Calculated properties

When K<sub>2</sub>NaIrH<sub>6</sub> [Fm-3m] is calculated with DFT (PBEsol), the minimum optical phonon frequency ω<sub>min</sub> at the Γ point (imaginary modes negative) is 123.3 cm-1.
We ran HSE06 hybrid DFT on O substituting for P (9-fold site) in CaRu<sub>6</sub>P<sub>4</sub> [P-6m2] (1/12 substitution) and found that its N(E) within ~0.4 eV of E<sub>F</sub> is 0.397 states/eV per atom.
When Mg<sub>3</sub>Ga (111) [Pm-3m] (d<sub>slab</sub> = 7.5 Å) is calculated with HSE06 hybrid DFT, the calculated E<sub>g</sub> is 0.00 eV.
We ran HSE06 hybrid DFT on a neutral S vacancy (site 4 of 4) in Sc<sub>5</sub>S<sub>7</sub> [C2/m] (36-site supercell) and found that its N(E) within ~0.4 eV of E<sub>F</sub> is 0.202 states/eV per atom.
In the lab, undoped SiO2 (amorphous, fused silica) shows a band gap of 8.9 eV. When Be substituting for Si (site 2 of 2) in coesite (SiO<sub>2</sub>) (1/8 substitution) is calculated with HSE06 hybrid DFT, the calculated widest DOS gap near the Fermi level E<sub>F</sub> is 5.234 eV, the calculated gap between the highest occupied and lowest unoccupied levels is 2.099 eV, the M<sub>tot</sub> per cell is 2 Bohr magnetons and the maximum local spin moment is 0.463 Bohr magnetons.
When a neutral Sb antisite on the In site (next to 4 As) in In<sub>2</sub>Al<sub>4</sub>As<sub>3</sub>Sb<sub>3</sub> [P3m1] (pure-element reservoirs, 48-atom supercell) is calculated with PET-OMat-S+D3(BJ) (machine-learned potential), the E<sub>form</sub> is 1.67 eV.
We ran optPBE-vdW on a neutral Ge vacancy in Au<sub>4</sub>ZnGe [Fddd] (pure-element reservoirs, 36-atom supercell) (remark: doubtful: it includes the strain energy of another functional's geometry) and found that its E<sub>form</sub> is -0.26 eV.
When Nb<sub>2</sub>CrRuN<sub>2</sub> (110) [P4mm] (d<sub>slab</sub> = 6.4 Å) is calculated with HSE06 hybrid DFT, the N(E) within ~0.2 eV of E<sub>F</sub> is 0.357 states/eV per atom.